* CH₂CCH adsorbate on Ru(0001): rev-vdW-DF2 q_Bader(ads) -0.67 e, ΔΦ upon adsorption (1 adsorbate per 1.02 nm²) -0.47 eV, highest harmonic vibrational frequency of the adsorbate 3065 cm^-1
* adsorbed H atom on Si-precovered Mo(110), Si precoverage 10.7 × 10¹⁴ cm⁻², 1.12 nm² cell: rev-vdW-DF2 q_Bader(ads) -0.61 e, adsorbate-induced work function change -0.06 eV, highest harmonic vibrational frequency of the adsorbate 2075 cm^-1
* RhH adsorbate on Rh(111): rev-vdW-DF2 q_Bader(ads) -0.03 e, ΔΦ upon adsorption (1 adsorbate per 1.01 nm²) -0.39 eV, highest harmonic vibrational frequency of the adsorbate 1434 cm^-1
* SiH4 adsorbed on Ir(111) precovered with 3.1 acac per nm², 1.61 nm² cell, acac: acetylacetonate: rev-vdW-DF2 (remark: a pose with a barely broken bond is lower; an adsorbed state may be short-lived; it may split as it lands; the layer has a lower arrangement that the search missed; the search may have missed a lower arrangement of the layer) q_Bader(ads) 0.01 e, adsorbate-induced work function change 0.05 eV, highest harmonic vibrational frequency of the adsorbate 2200 cm^-1
* atomic O adsorbed on α-cristobalite SiO2(101) with 4.9 single silanols per nm², coverage 0.61 per nm²: r²SCAN+rVV10 (remark: at best metastable, as a reacted form is lower in r2SCAN+rVV10; a bond of the surface opens) total Bader charge summed over the adsorbate atoms, net of nuclear charge -0.83 e, E_vac(after adsorption) − E_vac(before adsorption) -0.05 eV, modulus of the adsorbate's Hirshfeld-projected spin magnetic moment 0.00 μ_B